Simulation summary

According to PBEsol, Pd2Pt4Ge3 (Amm2, No. 38) has a theoretical band gap of 0.00 eV.